Calculations on Ga<sub>2</sub>PdIrBa [P4/nmm] with r2SCAN yield a Ba 5p PDOS per atom integrated over occupied states of 5.9, an occupied Ba 5p band center relative to the Fermi level of -13.22 eV, an Ir 5d PDOS per atom integrated over occupied states of 8.3, an occupied Ir 5d band center relative to the Fermi level of -2.32 eV, a Pd 4d PDOS per atom integrated over occupied states of 9.4 and an occupied Pd 4d band center relative to the Fermi level of -3.25 eV.
Calculations on V<sub>2</sub>Gd<sub>2</sub>O<sub>7</sub> [P-1] with r2SCAN+U yield an O 2p PDOS per atom integrated over occupied states of 4.9 and a centre of gravity of the occupied O 2p states with respect to the top of the valence band of -4.44 eV.
With r2SCAN, we obtain for Mg<sub>2</sub>Y<sub>6</sub>C [C2/m] an Y 4d PDOS per atom integrated over occupied states of 2.1, an occupied Y 4d band center relative to the Fermi level of -1.20 eV, a C 2p PDOS per atom integrated over occupied states of 3.4 and an occupied C 2p band center relative to the Fermi level of -2.61 eV.
With r2SCAN+rVV10, we obtain for PNH2F2 [P21/c] a F 2p PDOS per atom integrated over occupied states of 5.5 and a centre of gravity of the occupied F 2p states with respect to the top of the valence band of -5.39 eV.
With r2SCAN+rVV10, we obtain for Y<sub>2</sub>LaAs<sub>3</sub> [P-3m1] a La 5d PDOS per atom integrated over occupied states of 2.0, a La 4f PDOS per atom integrated over occupied states of 0.2, an occupied La 4f band center relative to the Fermi level of -1.44 eV, an Y 4d PDOS per atom integrated over occupied states of 1.9, an As 4s PDOS per atom integrated over occupied states of 1.5 and an occupied As 4s band center relative to the Fermi level of -10.05 eV.
With r2SCAN+rVV10, we obtain for PaRb<sub>5</sub>Se<sub>5</sub> [C2/m] a Rb 4p PDOS per atom integrated over occupied states of 6.0, a centre of gravity of the occupied Rb 4p states with respect to the top of the valence band of -10.58 eV, a Pa 6d PDOS per atom integrated over occupied states of 2.7, a Pa 5f PDOS per atom integrated over occupied states of 1.7, a centre of gravity of the occupied Pa 5f states with respect to the top of the valence band of -0.70 eV and a Se 4p PDOS per atom integrated over occupied states of 4.9.
With r2SCAN+rVV10, we obtain for BaSnOS [Pbcm] an O 2p PDOS per atom integrated over occupied states of 5.1, a centre of gravity of the occupied O 2p states with respect to the top of the valence band of -3.00 eV, a S 3p PDOS per atom integrated over occupied states of 5.1 and a centre of gravity of the occupied S 3p states with respect to the top of the valence band of -1.19 eV.
With r2SCAN+U, we obtain for BiMn<sub>2</sub>O<sub>6</sub>P [Pnma] a P 3p PDOS per atom integrated over occupied states of 1.1, a centre of gravity of the occupied P 3p states with respect to the top of the valence band of -6.73 eV, an O 2p PDOS per atom integrated over occupied states of 5.1 and a centre of gravity of the occupied O 2p states with respect to the top of the valence band of -4.23 eV.
Calculations on BiF<sub>3</sub> [Pnma] with r2SCAN yield a Bi 6s PDOS per atom integrated over occupied states of 1.9, a centre of gravity of the occupied Bi 6s states with respect to the top of the valence band of -6.90 eV, a Bi 6p PDOS per atom integrated over occupied states of 0.9, a centre of gravity of the occupied Bi 6p states with respect to the top of the valence band of -3.70 eV, a F 2p PDOS per atom integrated over occupied states of 5.6 and a centre of gravity of the occupied F 2p states with respect to the top of the valence band of -2.32 eV.
Calculations on Ti<sub>3</sub>SeBr<sub>4</sub>Cl<sub>3</sub> [P3] with r2SCAN+U+rVV10 yield a Ti 3d PDOS per atom integrated over occupied states of 2.5, a centre of gravity of the occupied Ti 3d states with respect to the top of the valence band of -2.32 eV, a Se 4p PDOS per atom integrated over occupied states of 4.6, a centre of gravity of the occupied Se 4p states with respect to the top of the valence band of -1.92 eV, a Br 4p PDOS per atom integrated over occupied states of 5.4 and a centre of gravity of the occupied Br 4p states with respect to the top of the valence band of -3.09 eV.
Calculations on AlGa<sub>4</sub>In<sub>3</sub>Sr<sub>2</sub> [P-4m2] with r2SCAN yield an In 5s PDOS per atom integrated over occupied states of 1.0, an occupied In 5s band center relative to the Fermi level of -6.31 eV, an In 5p PDOS per atom integrated over occupied states of 2.3, an occupied In 5p band center relative to the Fermi level of -3.45 eV, a Ga 4s PDOS per atom integrated over occupied states of 1.1 and an occupied Ga 4s band center relative to the Fermi level of -6.55 eV.
With r2SCAN, we obtain for InNb<sub>4</sub>Ta [C2/m] an In 5p PDOS per atom integrated over occupied states of 2.3 and an occupied In 5p band center relative to the Fermi level of -2.68 eV.
Calculations on CuZr<sub>4</sub>Sb<sub>7</sub> [P4bm] with r2SCAN yield a Sb 5p PDOS per atom integrated over occupied states of 3.5 and an occupied Sb 5p band center relative to the Fermi level of -3.03 eV.
With r2SCAN, we obtain for Ti<sub>2</sub>Sb [I4/mmm] a Ti 3d PDOS per atom integrated over occupied states of 3.0, an occupied Ti 3d band center relative to the Fermi level of -1.58 eV, a Sb 5s PDOS per atom integrated over occupied states of 1.5, an occupied Sb 5s band center relative to the Fermi level of -10.52 eV, a Sb 5p PDOS per atom integrated over occupied states of 3.8 and an occupied Sb 5p band center relative to the Fermi level of -3.88 eV.
Calculations on Pt<sub>2</sub>FeSc [P4/mmm] with r2SCAN yield a Sc 3d PDOS per atom integrated over occupied states of 1.9, an occupied Sc 3d band center relative to the Fermi level of -3.20 eV, a Fe 3d PDOS per atom integrated over occupied states of 6.6, an occupied Fe 3d band center relative to the Fermi level of -2.95 eV, a Pt 5d PDOS per atom integrated over occupied states of 9.0 and an occupied Pt 5d band center relative to the Fermi level of -3.89 eV.
With r2SCAN+rVV10, we obtain for LaCaTe<sub>2</sub> [R-3m] a La 5d PDOS per atom integrated over occupied states of 2.2, a La 4f PDOS per atom integrated over occupied states of 0.2, an occupied La 4f band center relative to the Fermi level of -2.45 eV, a Te 5s PDOS per atom integrated over occupied states of 1.7, an occupied Te 5s band center relative to the Fermi level of -12.23 eV and a Te 5p PDOS per atom integrated over occupied states of 4.8.